Relaxed structures from a DFT study of these cases:
- C on N's site with added H near the interface of Al2O3 on GaN(0001)
- C on N's site near the interface of Al2O3 on GaN(0001)

They can include metastable forms and reference structures, such as a clean host or a free molecule. Learned potentials proposed many of the starting structures, and made any amorphous part.

A periodic cell (Al52CGa75H4N74O79, charge +4, net moment 1 μB), relaxed in r2SCAN:
285
Lattice="11.4785 0 0 -0.4415 11.47 0 -0.3313 -0.3754 23.6772" pbc="T T T"
N 2.535 4.003 0.036
N 7.881 5.505 0.047
N 0.805 10.091 0.047
N 8.758 2.471 0.111
N 6.556 0.18 0.225
N 0.348 1.697 0.183
N 10.968 4.79 0.176
N 4.767 6.273 0.199
N 6.981 8.561 0.152
N 3.925 9.365 0.215
N 1.701 7.066 0.259
N 10.064 7.841 0.277
N 9.174 10.909 0.259
Ga 5.178 1.487 0.659
Ga 2.171 2.201 0.675
Ga 7.371 3.748 0.674
Ga 4.32 4.467 0.727
Ga 2.56 10.634 0.736
Ga 8.314 0.741 0.834
Ga 10.488 3.005 0.781
Ga 1.257 5.246 0.796
Ga 9.584 6.024 0.81
Ga 6.578 6.762 0.775
Ga 3.495 7.577 0.83
Ga 0.356 8.359 0.829
Ga 5.694 9.839 0.82
Ga 10.978 11.349 0.783
Ga 8.703 9.103 0.861
N 5.203 1.458 2.653
N 2.123 2.217 2.657
N 10.514 2.987 2.729
N 7.411 3.749 2.675
N 4.321 4.499 2.698
N 6.552 6.803 2.737
N 2.555 10.639 2.704
N 10.964 11.395 2.733
N 8.303 0.709 2.767
N 1.247 5.28 2.751
N 9.623 6.037 2.756
N 3.45 7.573 2.776
N 0.368 8.342 2.779
N 8.738 9.111 2.793
N 5.67 9.87 2.758
Ga 6.523 0.201 3.339
Ga 3.45 0.957 3.307
Ga 0.368 1.716 3.337
Ga 8.735 2.5 3.35
Ga 5.656 3.23 3.308
Ga 2.57 3.985 3.326
Ga 4.787 6.277 3.327
Ga 3.892 9.379 3.334
Ga 10.95 4.77 3.356
Ga 7.857 5.515 3.355
Ga 1.686 7.059 3.382
Ga 10.061 7.823 3.365
Ga 6.974 8.585 3.387
Ga 0.807 10.137 3.368
Ga 9.19 10.901 3.373
N 6.53 0.199 5.298
N 3.443 0.959 5.28
N 0.357 1.728 5.316
N 8.744 2.493 5.316
N 5.658 3.25 5.282
N 2.564 3.998 5.301
N 10.943 4.78 5.327
N 7.874 5.542 5.321
N 4.79 6.297 5.299
N 10.059 7.831 5.331
N 6.978 8.604 5.345
N 3.892 9.381 5.299
N 0.791 10.145 5.333
N 9.19 10.899 5.338
N 1.677 7.064 5.394
Ga 11.386 -0.047 5.947
Ga 8.292 0.706 5.917
Ga 5.209 1.472 5.902
Ga 2.128 2.219 5.925
Ga 10.502 2.999 5.935
Ga 7.416 3.765 5.926
Ga 4.333 4.515 5.901
Ga 1.227 5.232 5.906
Ga 6.555 6.813 5.934
Ga 3.498 7.595 5.864
Ga 0.318 8.375 5.903
Ga 5.656 9.894 5.929
Ga 2.57 10.651 5.908
Ga 9.625 6.056 5.964
Ga 8.746 9.112 5.951
N -0.088 -0.046 7.944
N 8.288 0.699 7.883
N 5.2 1.48 7.86
N 2.127 2.233 7.908
N 10.506 3.026 7.915
N 7.422 3.782 7.89
N 4.32 4.537 7.866
N 9.638 6.079 7.946
N 6.556 6.832 7.9
N 3.472 7.594 7.877
N 0.341 8.36 7.931
N 8.769 9.106 7.924
N 5.643 9.897 7.898
N 2.563 10.642 7.868
N 1.225 5.261 7.959
Ga 1.688 7.072 8.074
Ga 6.516 0.223 8.512
Ga 3.459 0.941 8.49
Ga 0.353 1.765 8.49
Ga 8.728 2.48 8.487
Ga 5.65 3.259 8.464
Ga 2.596 4.004 8.528
Ga 7.871 5.558 8.544
Ga 4.797 6.305 8.469
Ga 6.982 8.631 8.499
Ga 3.88 9.387 8.497
Ga 0.824 10.142 8.497
Ga 9.152 10.899 8.506
Ga 10.912 4.799 8.592
Ga 10.07 7.841 8.618
N 3.465 0.89 10.446
N 8.701 2.461 10.426
N 5.637 3.275 10.406
N 4.799 6.316 10.414
N 6.478 0.255 10.479
N 0.344 1.802 10.525
N 2.631 3.946 10.518
N 7.874 5.563 10.527
N 6.952 8.67 10.451
N 3.836 9.372 10.461
N 0.817 10.199 10.47
N 9.163 10.906 10.504
N 10.876 4.793 10.6
N 10.058 7.862 10.613
Ga -0.121 0.016 10.835
Ga 7.396 3.752 11.01
Ga 5.636 9.947 11.048
Ga 5.166 1.539 11.089
Ga 2.191 2.134 11.063
Ga 10.375 2.974 11.125
Ga 4.398 4.556 11.071
Ga 6.562 6.858 11.073
Ga 8.241 0.716 11.178
Ga 3.703 7.643 11.17
Ga 8.649 9.156 11.189
Ga 2.57 10.638 11.181
Ga 1.159 4.829 11.297
Ga 9.572 6.081 11.342
Ga -0.103 8.898 11.491
C 1.762 6.818 11.635
O 0.999 7.401 12.351
H 8.22 0.579 12.708
O 7.277 3.362 12.82
O 2.025 1.811 12.895
O 4.733 2 12.891
O 4.749 4.764 12.927
O 6.617 7.272 12.857
O 5.394 9.91 12.871
O 10.24 2.646 13.002
O 0.963 4.137 12.977
O 3.91 7.484 12.982
O 8.992 8.918 13.006
O -0.097 9.901 13.025
O 2.624 10.675 13.084
O 9.2 6.134 13.197
Al 0.462 2.331 13.631
Al 5.635 3.354 13.73
Al 8.144 7.547 13.765
Al 8.629 2.875 13.903
Al 5.397 8.303 13.863
Al 4.069 6.021 13.978
Al 4.224 10.709 13.957
Al 3.337 1.958 14.122
O 0.138 0.673 14.315
Al 1.15 10.915 14.253
Al 10.373 9.215 14.394
Al 1.221 4.645 14.602
O 8.538 1.32 14.812
O 5.323 0.565 14.942
O 2.528 5.787 14.871
O 6.975 8.561 14.871
O 4.128 3.371 14.976
Al 9.535 5.726 15.005
O 4.402 9.359 15.03
O 8.996 4.036 15.119
O 5.111 6.792 15.105
O 2.867 0.592 15.238
O 1.27 2.933 15.177
O 6.684 2.995 15.167
O 9.674 7.684 15.168
Al 10.094 0.581 15.259
O -0.2 5.299 15.269
O 9.323 10.338 15.327
O 0.567 9.603 15.356
Al 6.877 1.173 15.577
O 7.575 5.982 15.594
Al 7.834 9.657 15.988
Al 7.487 4.258 16.233
Al 6.501 7.28 16.191
Al 2.438 6.504 16.547
O 6.978 11.05 16.486
Al 4.351 0.814 16.566
O 10.582 1.619 16.602
Al 4.297 3.891 16.715
O 2.646 8.222 16.695
Al 4.11 9.146 16.719
Al 0.83 2.194 16.796
O 9.634 5.925 17.035
Al 0.91 8.853 16.966
Al -0.172 5.327 17.082
O 0.761 6.822 17.097
O 7.883 8.303 17.13
O 6.038 1.472 17.179
Al 9.523 7.692 17.176
O 3.698 2.348 17.347
O 5.907 4.505 17.3
O 3.169 5.16 17.437
O 5.324 8.007 17.388
O 0.408 3.737 17.539
O 10.663 8.975 17.511
O 3.974 10.737 17.488
O 8.551 3.817 17.704
Al 9.553 2.405 17.86
Al 7.048 0.376 18.037
O 1.494 1.329 18.155
O 8.561 1.088 18.493
O 1.546 9.75 18.483
Al 9.019 5.372 18.728
Al 3.402 2.312 19.122
Al 5.901 4.627 19.147
O 9.654 7.264 19.096
Al 5.087 7.657 19.112
Al 1.553 -0.093 19.209
O 10.801 5.056 19.203
Al 10.259 9.332 19.225
O 10.54 2.253 19.337
O 5.902 10.832 19.273
Al 0.348 3.487 19.409
Al 2.951 5.309 19.432
O 4.668 5.98 19.398
O 3.756 8.792 19.428
O 8.669 10.162 19.383
Al 4.103 10.623 19.409
O -0.623 11.038 19.362
O 2.195 3.63 19.507
O 1.699 6.618 19.531
Al 9.856 0.52 19.63
O 3.415 0.559 19.605
O 4.889 3.251 19.67
O 7.522 5.186 19.687
Al 1.965 8.42 19.71
Al -0.185 6.699 19.855
O 6.516 8.116 19.948
Al 7.104 9.72 19.889
O 0.133 8.491 20.128
O 1.614 -0.313 21.142
O 6.764 2.084 21.326
O 0.486 3.645 21.29
O 3.077 5.145 21.332
O 4.003 10.597 21.346
O 9.327 0.673 21.358
O 3.437 2.268 21.502
O 10.743 6.263 21.533
O 2.06 8.63 21.516
Al 5.285 2.946 21.583
O 8.98 3.875 21.566
O 5.82 4.772 21.564
Al 3.188 0.435 21.687
Al 7.601 5.137 21.676
O 8.015 6.917 21.723
O 4.845 7.633 21.741
O 10.021 9.269 21.712
O 7.237 9.783 21.653
Al 2.239 3.636 21.799
Al 0.497 9.586 21.791
Al 8.365 2.15 21.906
Al 6.643 8.082 21.894
Al 10.599 4.509 22.01
Al 4.502 5.894 22.024
Al 3.684 8.988 22.045
Al 9.623 7.524 22.124
Al 8.773 10.509 22.112
H -0.016 1.302 22.839
H 6.263 -0.232 22.881
H 1.387 6.724 22.915
N 3.109 0.516 23.647
N 5.28 2.867 23.643

A periodic cell (Al52CGa75H4N74O79, charge +2, net moment 1 μB), relaxed in r2SCAN:
285
Lattice="11.4785 0 0 -0.4415 11.47 0 -0.3313 -0.3754 23.6772" pbc="T T T"
N 2.533 4.005 0.041
N 0.801 10.093 0.045
N 8.756 2.471 0.117
N 7.879 5.508 0.053
N 6.552 0.18 0.232
N 0.344 1.698 0.194
N 10.964 4.792 0.174
N 4.762 6.274 0.199
N 6.976 8.563 0.157
N 3.919 9.369 0.212
N 1.697 7.067 0.255
N 10.057 7.843 0.284
N 9.169 10.909 0.264
Ga 5.173 1.488 0.671
Ga 2.168 2.205 0.694
Ga 7.368 3.751 0.688
Ga 4.315 4.471 0.747
Ga 8.311 0.742 0.847
Ga 10.486 3.011 0.796
Ga 1.252 5.247 0.806
Ga 9.585 6.024 0.828
Ga 6.571 6.762 0.789
Ga 3.49 7.579 0.837
Ga 0.353 8.361 0.837
Ga 5.686 9.838 0.835
Ga 2.554 10.633 0.751
Ga 10.976 11.347 0.797
Ga 8.7 9.102 0.878
N 5.2 1.458 2.657
N 2.124 2.221 2.667
N 10.514 2.992 2.739
N 7.409 3.749 2.68
N 4.316 4.502 2.71
N 1.245 5.279 2.746
N 6.545 6.801 2.745
N 2.552 10.634 2.714
N 10.965 11.39 2.741
N 8.301 0.709 2.774
N 9.627 6.037 2.77
N 3.447 7.572 2.769
N 0.367 8.342 2.772
N 8.739 9.107 2.804
N 5.664 9.867 2.767
Ga 3.445 0.954 3.325
Ga 5.651 3.233 3.325
Ga 6.519 0.199 3.356
Ga 0.367 1.714 3.353
Ga 8.736 2.502 3.367
Ga 2.56 3.994 3.362
Ga 10.961 4.774 3.394
Ga 7.857 5.518 3.372
Ga 4.775 6.285 3.361
Ga 1.685 7.057 3.402
Ga 10.074 7.824 3.399
Ga 6.973 8.583 3.405
Ga 3.885 9.366 3.368
Ga 0.804 10.123 3.399
Ga 9.189 10.899 3.389
N 6.527 0.194 5.306
N 3.44 0.957 5.286
N 0.356 1.721 5.316
N 8.748 2.494 5.324
N 5.657 3.248 5.288
N 2.55 4.011 5.325
N 7.873 5.542 5.328
N 4.773 6.306 5.321
N 3.884 9.36 5.32
N 9.189 10.897 5.34
N 10.963 4.786 5.354
N 1.675 7.06 5.354
N 10.081 7.832 5.354
N 6.982 8.602 5.351
N 0.791 10.121 5.353
Ga 8.293 0.703 5.932
Ga 5.205 1.469 5.918
Ga 2.123 2.224 5.943
Ga 7.418 3.765 5.942
Ga 4.327 4.517 5.921
Ga 5.648 9.882 5.946
Ga 2.568 10.642 5.929
Ga 11.391 -0.058 5.96
Ga 10.514 3.003 5.957
Ga 1.243 5.289 6.015
Ga 9.633 6.055 5.987
Ga 6.545 6.811 5.95
Ga 3.439 7.575 5.962
Ga 0.363 8.33 6.001
Ga 8.757 9.106 5.967
N -0.092 -0.048 7.935
N 8.288 0.697 7.889
N 5.202 1.475 7.868
N 2.122 2.217 7.91
N 10.512 3.018 7.925
N 7.427 3.777 7.896
N 4.325 4.527 7.871
N 6.558 6.828 7.904
N 3.429 7.574 7.922
N 8.769 9.108 7.927
N 5.643 9.89 7.904
N 2.568 10.636 7.875
N 1.243 5.296 8.007
N 9.642 6.076 7.954
N 0.369 8.338 7.976
Ga 6.517 0.214 8.521
Ga 3.457 0.931 8.505
Ga 0.352 1.749 8.517
Ga 8.735 2.478 8.502
Ga 5.652 3.258 8.476
Ga 2.588 3.997 8.54
Ga 4.785 6.309 8.478
Ga 6.985 8.626 8.509
Ga 3.876 9.36 8.515
Ga 0.818 10.135 8.504
Ga 9.159 10.898 8.519
Ga 10.934 4.799 8.614
Ga 7.878 5.558 8.555
Ga 10.085 7.846 8.629
Ga 1.69 7.088 8.695
N 8.706 2.453 10.438
N 5.655 3.264 10.414
N 4.833 6.291 10.414
N 6.485 0.242 10.482
N 3.475 0.869 10.456
N 0.338 1.773 10.548
N 2.657 3.873 10.502
N 7.886 5.56 10.531
N 6.964 8.666 10.454
N 3.854 9.35 10.474
N 0.82 10.233 10.454
N 9.162 10.911 10.509
N 10.872 4.763 10.6
N 10.042 7.876 10.61
Ga -0.119 -0.016 10.898
C 1.723 6.801 10.862
Ga 7.408 3.754 11.01
Ga 5.628 9.925 11.037
Ga 5.171 1.529 11.078
Ga 2.19 2.119 11.06
Ga 10.394 2.983 11.117
Ga 4.384 4.54 11.054
Ga 6.563 6.852 11.062
Ga 3.619 7.578 11.127
Ga 8.243 0.71 11.176
Ga 1.232 4.947 11.224
Ga 8.677 9.153 11.172
Ga 2.578 10.608 11.167
Ga 9.607 6.08 11.313
Ga 0.014 8.828 11.453
O 1.204 7.527 11.895
H 8.221 0.593 12.709
O 7.284 3.379 12.831
O 2.038 1.803 12.906
O 4.76 1.992 12.892
O 0.994 4.154 12.906
O 4.74 4.76 12.926
O 6.625 7.268 12.852
O 3.938 7.506 12.943
O 5.429 9.924 12.873
O 10.246 2.661 13.011
O 8.984 8.948 13.011
O -0.099 9.931 12.987
O 2.638 10.699 13.091
O 9.189 6.149 13.188
Al 0.478 2.362 13.605
Al 5.635 3.367 13.719
Al 8.145 7.57 13.73
Al 5.39 8.298 13.821
Al 8.644 2.882 13.889
Al 4.052 6.052 13.928
Al 4.241 10.701 13.935
Al 3.364 1.935 14.103
Al 1.138 10.922 14.216
O 0.141 0.698 14.311
Al 10.365 9.232 14.342
Al 1.211 4.688 14.516
O 8.529 1.335 14.817
O 5.307 0.56 14.943
O 2.531 5.795 14.854
O 6.97 8.555 14.862
O 4.121 3.35 14.977
Al 9.514 5.734 14.966
O 4.408 9.357 15.018
O 8.987 4.042 15.12
O 5.096 6.785 15.097
Al 10.095 0.596 15.239
O 1.226 2.991 15.165
O 6.664 3.002 15.177
O -0.213 5.329 15.208
O 9.668 7.696 15.164
O 2.849 0.622 15.263
O 0.565 9.613 15.336
O 9.327 10.351 15.315
Al 6.862 1.182 15.567
O 7.571 5.978 15.628
Al 7.836 9.66 15.962
Al 7.48 4.255 16.233
Al 6.486 7.283 16.167
Al 2.455 6.508 16.516
O 6.97 11.046 16.471
Al 4.323 0.82 16.554
O 10.571 1.626 16.597
Al 4.289 3.891 16.698
O 2.649 8.228 16.692
Al 4.113 9.152 16.7
Al 0.816 2.217 16.768
Al 0.911 8.86 16.939
Al -0.161 5.334 17
O 9.653 5.924 17.042
O 0.777 6.814 17.07
Al 9.52 7.694 17.138
O 7.884 8.319 17.124
O 6.027 1.466 17.176
O 5.896 4.497 17.308
O 3.696 2.358 17.362
O 3.168 5.167 17.432
O 5.322 8.012 17.382
O 0.369 3.754 17.542
O 10.669 8.964 17.502
O 3.966 10.738 17.482
O 8.544 3.816 17.707
Al 9.548 2.403 17.857
Al 7.042 0.366 18.019
O 1.469 1.336 18.13
O 8.552 1.082 18.488
O 1.539 9.755 18.474
Al 9.023 5.369 18.726
Al 3.405 2.324 19.13
Al 5.897 4.63 19.143
O 9.653 7.273 19.096
Al 5.079 7.66 19.102
Al 1.539 -0.084 19.188
Al 10.25 9.316 19.21
O 10.53 2.246 19.339
O 10.766 5.039 19.274
O 5.894 10.829 19.266
Al 0.33 3.493 19.41
Al 2.938 5.313 19.419
O 4.66 5.983 19.397
O 3.747 8.792 19.426
O 8.663 10.157 19.383
Al 4.09 10.626 19.396
O -0.633 11.03 19.352
O 2.183 3.635 19.496
O 1.684 6.62 19.527
Al 9.846 0.514 19.625
O 3.4 0.565 19.594
O 4.89 3.255 19.686
O 7.518 5.189 19.687
Al 1.952 8.424 19.702
Al -0.2 6.696 19.861
O 6.504 8.117 19.95
Al 7.096 9.718 19.887
O 0.125 8.496 20.129
O 1.602 -0.307 21.136
O 6.761 2.087 21.336
O 0.484 3.638 21.298
O 3.071 5.145 21.328
O 3.991 10.603 21.337
O 9.318 0.67 21.357
O 3.428 2.269 21.499
O 2.054 8.636 21.509
Al 5.283 2.951 21.595
O 8.975 3.877 21.572
O 5.816 4.779 21.571
O 10.747 6.278 21.552
Al 3.174 0.436 21.691
Al 7.598 5.14 21.683
O 8.01 6.922 21.724
O 4.837 7.636 21.744
O 10.013 9.271 21.719
O 7.23 9.784 21.652
Al 2.233 3.639 21.811
Al 0.489 9.589 21.79
Al 8.363 2.152 21.916
Al 6.635 8.084 21.901
Al 10.597 4.515 22.007
Al 4.494 5.896 22.028
Al 3.677 8.994 22.045
Al 9.617 7.529 22.137
Al 8.766 10.509 22.12
H -0.017 1.305 22.85
H 6.259 -0.233 22.888
H 1.379 6.724 22.912
N 5.274 2.87 23.648
N 3.103 0.517 23.65

A periodic cell (Al52CGa75H4N74O79, charge +3, net moment 2 μB), relaxed in r2SCAN:
285
Lattice="11.4785 0 0 -0.4415 11.47 0 -0.3313 -0.3754 23.6772" pbc="T T T"
N 2.536 4 0.042
N 0.804 10.089 0.05
N 8.759 2.467 0.117
N 7.882 5.503 0.054
N 6.555 0.176 0.233
N 0.348 1.693 0.194
N 10.967 4.786 0.177
N 4.766 6.27 0.202
N 6.98 8.559 0.159
N 3.924 9.365 0.217
N 1.701 7.063 0.258
N 10.062 7.839 0.281
N 9.174 10.905 0.264
Ga 5.177 1.484 0.67
Ga 2.171 2.2 0.69
Ga 7.371 3.747 0.683
Ga 4.319 4.467 0.741
Ga 8.314 0.737 0.844
Ga 10.489 3.004 0.792
Ga 1.256 5.243 0.802
Ga 9.587 6.021 0.821
Ga 6.575 6.758 0.786
Ga 3.494 7.575 0.836
Ga 0.356 8.357 0.835
Ga 5.691 9.834 0.833
Ga 2.559 10.629 0.75
Ga 10.979 11.344 0.795
Ga 8.704 9.098 0.873
N 5.202 1.455 2.659
N 2.125 2.216 2.667
N 10.516 2.986 2.738
N 7.41 3.746 2.679
N 4.319 4.499 2.709
N 1.247 5.276 2.748
N 6.548 6.798 2.745
N 2.554 10.631 2.717
N 10.967 11.388 2.743
N 8.303 0.705 2.774
N 9.627 6.035 2.767
N 3.449 7.569 2.772
N 0.369 8.339 2.775
N 8.741 9.105 2.802
N 5.666 9.864 2.769
Ga 3.448 0.95 3.32
Ga 0.369 1.711 3.348
Ga 5.654 3.229 3.318
Ga 2.565 3.988 3.348
Ga 6.522 0.196 3.35
Ga 8.736 2.498 3.359
Ga 10.958 4.77 3.377
Ga 7.858 5.514 3.364
Ga 4.779 6.281 3.351
Ga 1.687 7.055 3.393
Ga 10.072 7.821 3.387
Ga 6.975 8.581 3.399
Ga 3.888 9.364 3.361
Ga 0.806 10.123 3.393
Ga 9.191 10.897 3.384
N 6.528 0.192 5.305
N 3.442 0.952 5.288
N 0.358 1.719 5.32
N 8.745 2.491 5.32
N 5.658 3.246 5.286
N 2.555 4.005 5.317
N 10.956 4.782 5.343
N 7.873 5.54 5.324
N 4.777 6.304 5.319
N 10.077 7.83 5.349
N 6.982 8.602 5.35
N 3.885 9.359 5.322
N 9.191 10.896 5.342
N 1.676 7.058 5.36
N 0.791 10.122 5.355
Ga 8.292 0.701 5.924
Ga 5.207 1.467 5.912
Ga 2.127 2.22 5.932
Ga 10.508 2.999 5.941
Ga 7.417 3.763 5.933
Ga 4.331 4.515 5.91
Ga 6.549 6.811 5.941
Ga 3.45 7.575 5.936
Ga 5.65 9.882 5.94
Ga 2.569 10.641 5.926
Ga 11.391 -0.059 5.958
Ga 1.237 5.27 5.968
Ga 9.629 6.054 5.972
Ga 0.353 8.335 5.972
Ga 8.755 9.106 5.958
N -0.088 -0.049 7.948
N 8.286 0.696 7.886
N 5.201 1.475 7.866
N 2.129 2.224 7.909
N 10.505 3.018 7.914
N 7.425 3.778 7.893
N 4.327 4.53 7.868
N 9.637 6.078 7.946
N 6.561 6.831 7.9
N 3.436 7.572 7.926
N 8.769 9.107 7.924
N 5.641 9.89 7.904
N 2.565 10.634 7.881
N 1.231 5.271 7.979
N 0.359 8.336 7.975
Ga 6.515 0.215 8.517
Ga 3.459 0.933 8.5
Ga 0.355 1.763 8.494
Ga 8.73 2.476 8.492
Ga 5.652 3.256 8.47
Ga 2.597 4 8.522
Ga 7.875 5.556 8.547
Ga 4.8 6.304 8.474
Ga 1.68 7.057 8.508
Ga 6.985 8.628 8.506
Ga 3.878 9.368 8.514
Ga 0.822 10.132 8.51
Ga 9.152 10.897 8.509
Ga 10.915 4.795 8.588
Ga 10.069 7.843 8.628
N 8.706 2.459 10.43
N 5.648 3.268 10.41
N 4.857 6.296 10.411
N 6.484 0.251 10.481
N 3.468 0.884 10.455
N 0.347 1.805 10.529
N 2.652 3.928 10.504
N 7.889 5.557 10.526
N 6.962 8.674 10.454
N 3.851 9.365 10.476
N 0.812 10.218 10.477
N 9.161 10.915 10.504
N 10.864 4.782 10.587
N 10.03 7.873 10.611
Ga -0.119 0.014 10.822
C 1.776 6.864 10.865
Ga 7.404 3.754 11.01
Ga 5.636 9.94 11.045
Ga 5.172 1.534 11.085
Ga 2.195 2.14 11.06
Ga 10.384 2.984 11.118
Ga 4.405 4.554 11.066
Ga 6.586 6.858 11.068
Ga 3.707 7.601 11.146
Ga 8.243 0.718 11.176
Ga 1.179 4.895 11.209
Ga 8.663 9.164 11.187
Ga 2.573 10.624 11.181
Ga 9.587 6.086 11.328
Ga -0.049 8.842 11.478
O 1.179 7.452 11.844
H 8.225 0.596 12.707
O 7.285 3.378 12.827
O 2.041 1.843 12.897
O 4.757 1.999 12.89
O 0.997 4.206 12.909
O 4.743 4.765 12.93
O 6.632 7.272 12.854
O 5.424 9.917 12.875
O 10.253 2.671 13.005
O 3.93 7.501 12.959
O 8.991 8.949 13.016
O -0.041 9.814 13.049
O 2.64 10.707 13.095
O 9.201 6.15 13.195
Al 0.472 2.343 13.612
Al 5.639 3.366 13.727
Al 8.152 7.57 13.747
Al 5.397 8.295 13.842
Al 8.639 2.88 13.898
Al 4.244 10.701 13.945
Al 4.055 6.044 13.952
Al 3.363 1.943 14.11
Al 1.153 10.901 14.249
O 0.139 0.668 14.274
Al 10.382 9.207 14.393
Al 1.211 4.685 14.541
O 8.538 1.324 14.81
O 5.306 0.565 14.942
O 2.53 5.795 14.87
O 6.976 8.555 14.871
O 4.13 3.357 14.98
Al 9.52 5.732 14.992
O 4.406 9.355 15.024
O 8.996 4.038 15.123
O 5.108 6.787 15.098
Al 10.102 0.581 15.236
O 1.228 2.976 15.153
O 6.681 2.994 15.171
O -0.208 5.324 15.238
O 9.669 7.687 15.177
O 2.843 0.623 15.26
O 9.333 10.339 15.329
O 0.571 9.629 15.392
Al 6.869 1.174 15.569
O 7.575 5.974 15.62
Al 7.84 9.655 15.979
Al 7.486 4.251 16.238
Al 6.495 7.278 16.18
Al 2.447 6.503 16.54
O 6.97 11.044 16.471
Al 4.332 0.817 16.563
O 10.589 1.617 16.583
Al 4.294 3.89 16.708
O 2.649 8.221 16.707
Al 4.113 9.146 16.71
Al 0.834 2.205 16.773
Al -0.165 5.327 17.04
O 9.645 5.919 17.045
Al 0.914 8.856 16.977
O 0.771 6.813 17.095
O 7.884 8.309 17.133
O 6.032 1.465 17.175
Al 9.52 7.687 17.178
O 5.904 4.495 17.308
O 3.696 2.354 17.359
O 3.172 5.161 17.44
O 5.324 8.006 17.387
O 0.392 3.74 17.537
O 10.666 8.961 17.525
O 3.968 10.735 17.485
O 8.553 3.806 17.706
Al 9.561 2.394 17.847
Al 7.046 0.366 18.023
O 1.48 1.328 18.139
O 8.564 1.075 18.478
O 1.547 9.75 18.495
Al 9.026 5.357 18.732
Al 3.409 2.317 19.131
Al 5.902 4.624 19.148
O 9.652 7.258 19.107
Al 5.086 7.655 19.109
Al 1.547 -0.088 19.203
O 10.79 5.04 19.24
Al 10.256 9.322 19.234
O 10.537 2.243 19.332
O 5.899 10.829 19.267
Al 0.342 3.482 19.408
Al 2.948 5.307 19.429
O 4.668 5.978 19.402
O 3.756 8.789 19.433
O 8.667 10.156 19.389
Al 4.096 10.621 19.404
O -0.626 11.031 19.367
O 2.191 3.629 19.504
O 1.696 6.615 19.537
Al 9.851 0.514 19.628
O 3.408 0.56 19.6
O 4.893 3.25 19.683
O 7.524 5.179 19.69
Al 1.963 8.417 19.717
Al -0.189 6.69 19.861
Al 7.099 9.718 19.891
O 6.512 8.114 19.952
O 0.132 8.486 20.137
O 1.611 -0.31 21.145
O 6.764 2.081 21.336
O 0.487 3.633 21.296
O 3.078 5.139 21.333
O 4 10.599 21.344
O 9.322 0.67 21.358
O 3.435 2.264 21.504
O 10.746 6.263 21.545
O 2.061 8.632 21.52
Al 5.286 2.945 21.594
O 8.979 3.871 21.572
O 5.821 4.772 21.572
Al 3.183 0.432 21.695
Al 7.602 5.135 21.683
O 8.014 6.916 21.727
O 4.844 7.632 21.747
O 10.017 9.267 21.715
O 7.232 9.782 21.657
Al 2.237 3.632 21.808
Al 0.496 9.586 21.796
Al 8.365 2.148 21.914
Al 6.641 8.08 21.902
Al 10.6 4.505 22.011
Al 4.5 5.892 22.029
Al 3.685 8.99 22.049
Al 9.622 7.522 22.131
Al 8.77 10.507 22.118
H -0.014 1.299 22.85
H 6.261 -0.237 22.889
H 1.385 6.721 22.915
N 5.278 2.865 23.65
N 3.107 0.512 23.655
